Calculated properties

HLE17 predicts that wolframite-type InVO₄ (+0.8% equibiaxial strain in (001)) (remark: doubtful) has a mean electron mass of 2.71 m_e.

HSE06 hybrid DFT predicts that Cr1 Cs1 O6 Te1 (P312) (5 GPa) has a mean electron mass of 3.57 m_e.

HSE06 hybrid DFT gives Cd1 Cl12 Cs4 Sc2 (R3̄m) (shear strain of +1.12% between the [112̄0] and [11̄00] directions) (remark: doubtful) a mean electron mass of 2.07 m_e.

r2SCAN meta-GGA predicts that Cd1 Mg2 Se4 Zn1 (I4̄2m) has a mean electron mass of 0.17 m_e.

r²SCAN+D3(BJ) predicts that In3Al2P4Sb (R3m) has a mean electron mass of 0.12 m_e.

HSE06 hybrid DFT gives C6 Cl4 Ru2 Te6 (C2/m) (2 GPa) (remark: doubtful) a mean electron mass of 0.60 m_e.

r2SCAN meta-GGA gives Ag3 As1 Se3 (R3c) (+1.5% (0001) biaxial strain, out-of-plane dimension fixed) (remark: doubtful) a mean electron mass of 0.41 m_e.

GGA-PBEsol gives As4 S1 Sc4 Zn1 (R3m) (uniaxial [112̄0] strain of -0.5%) (remark: doubtful) a mean electron mass of 3.13 m_e.